Formula; Symmetry; System; Method; Remark; Result
SrNiO3; Pm-3m; Co substituting for Ni, 1 in 8; DFT-PBEsol; doubtful; "N(E) within ~0.4 eV of EF 1.033 states/eV per atom; electron spin polarization in an energy window around EF -37.55 %; total magnetic moment per cell 7.944 μ_B; maximum local spin moment 1.836 μ_B"
InGa2Al3Sb4P2; P1; -; vdW-DF2; -; theoretical band-gap energy 0.5 eV
Hf₂Ge₃SiN₈; Cm; antimony substitutional on germanium (3-fold site), 1 in every 6 substituted; DFT-PBEsol; -; substitution energy 1.8 eV
Sn₃TiS₈; P3m1; neutral sulfur vacancy (site 1 of 8), 48-atom host supercell; r2SCAN+D3(BJ); -; "total magnetic moment per cell 2 μ_B; maximum local spin moment 0.542 μ_B"
MoTa₂O₆; P4₂/mnm; -; PBEsol+DMFT; -; theoretical band-gap energy 0.7 eV
SnZnAgNaS₄; I4̄; -; DFT-HSE06; -; theoretical band-gap energy 2.1 eV
Sr2TaO4; I4/mmm; -; DFT-HSE06; doubtful: it includes the strain energy of another functional's geometry; formation enthalpy -2.8 eV atom⁻¹
Zn₂Mg₂SrGe₂; R3̄m; -; DFT-PBEsol; -; N(E) within ~0.4 eV of EF 0.243 states/eV per atom
Ti₈C₃N₂; C2/m; (110) surface plane, 5.1 Å thick film; DFT-r2SCAN; -; "mean distance to the closest neighbouring atom 2.028 Å; slab thickness between the outermost nuclei 3.524 Å; shortest interatomic contact 1.981 Å"
Tl₅ScS₄; C2/m; 2D sheet, 2-layer-thick film; r2SCAN+rVV10; doubtful: the cells may differ in a second way, such as a distortion that only some of them made, so their differences needn't come from the stated change; ionization energy 4.6 eV
InAu₆; P4/mmm; -; r2SCAN+SOC; doubtful: the k-mesh, or the interpolation on it, may be too coarse; N(E) within ~0.4 eV of EF 0.319 states/eV per atom
Rb2AgVSe4; Fddd; (100) surface, 7.4 Å film; DFT-HSE06; -; magnetic moment 0.1 Bohr magnetons per atom
GeSiN₂O; Cc; (010) surface plane, 11.3 Å thick film; DFT-HSE06; -; EA 3.5 eV
PtZrSe₂Te₂; P3̄m1; neutral selenium vacancy, 24-atom host supercell; rev-vdW-DF2; -; N(E) within ~0.4 eV of EF 0.451 states/eV per atom
ordered MoS₁.₅Te₀.₅; C2/m; 2D sheet, 1 monolayer; r2SCAN+D3(BJ)-ATM; -; cleaving energy 0.3 J/m2
RuCaAsF; P4/nmm; -; PBEsol+DMFT; -; "maximum PM-phase persistent d-shell moment 0.075 μ_B; largest equal-time local magnetic moment of any d shell 1.446 μ_B; ratio of the quasiparticle effective mass to the band mass 1.151"
SnCdPbS₃; P3m1; -; PBEsol+D3; doubtful: it includes the strain energy of another functional's geometry; formation enthalpy -0.7 eV atom⁻¹
AgC4N3; Ima2; sheet, 2 layers; r2SCAN+D4; doubtful; hole effective mass mh* harmonically averaged over directions 5.055 m₀
BiGa₂Mg₄SbN₈; Pm; -; PET-OMAD-S+D3(BJ) (machine-learned potential); -; "Voigt–Reuss–Hill shear modulus 62.23 GPa; VRH-averaged elastic modulus E 161.3 GPa; highest Γ-point phonon frequency of the simulation cell 690.6 cm^-1; alloy formation enthalpy from the Pmc21 parent compounds Mg₂GaSbN₄ and Mg₂GaBiN₄ 0.110 meV per atom; Poisson's ratio νH in the Hill approximation 0.296; speed of sound (longitudinal, polycrystalline) 6.289 km s⁻¹"
SnRh₂BaAs; I4mm; antimony substitutional on arsenic, 1 in every 5 substituted; PET-OMat-S (machine-learned potential); -; substitution energy 0.5 eV
PtCu2; P-3m1; (10-10) surface, 9.2 Å film; DFT-PBEsol; -; N(E) within ~0.2 eV of EF 0.533 states/eV per atom
MgCa₂BaSe₄; Cmcm; -; SevenNet-l3i5 (machine-learned potential); -; "Voigt–Reuss–Hill shear modulus 13.85 GPa; VRH-averaged elastic modulus E 37.43 GPa; Poisson's ratio νH in the Hill approximation 0.351"
In₃ZnBa; I4mm; (100) surface plane, 7.1 Å thick film; DFT-HSE06; -; theoretical band-gap energy 0.0 eV
Ni₂Co₅Fe₃; Cm; -; BEEF-vdW; -; magnetic moment 1.7 Bohr magnetons per atom
thortveitite-type scandium pyrogermanate; -; lithium substitutional on germanium, x_Li = 25%; DFT-r2SCAN; -; "unit-cell edge length a 6.511 Å; cell length b 8.914 Å; unit-cell parameter c 4.910 Å; mean distance between the dopant and its 4 nearest neighbours 1.935 Å; ΔV_atom/V_atom 1.014 %"
ZnZr₂N; R3̄m; -; r2SCAN-L; -; N(E) within ~0.4 eV of EF 0.474 states/eV per atom
ZrSnS2Te2; P-3m1; neutral Te vacancy, 24-atom cell; r2SCAN+D3(BJ); -; "mean outward NN displacement Δr around the defect -0.090 Å; maximum change in position of a host atom 0.615 Å"
cobalt(III) selenide; R3̄c; (0001) surface plane, 7.7 Å thick film; DFT-r2SCAN; -; ionization energy 5.7 eV
ZnCo₃; P4/mmm; (110) surface plane, 5.3 Å thick film; DFT-HSE06; doubtful; work function Φ 4.1 eV
CuAg₅; P4/mmm; neutral silver interstitial, 24-atom host supercell; DFT-r2SCAN; -; maximum change in position of a host atom 2.698 Å
AuZr₃C; Cmcm; neutral zirconium vacancy (15-fold site), 30-atom host supercell; r2SCAN+SOC; -; N(E) within ~0.4 eV of EF 0.674 states/eV per atom
Al₂Pd₄YCa; P6̄m2; lanthanum substitutional on yttrium, 1 in every 4 substituted; DFT-PBEsol; -; substitution energy 0.4 eV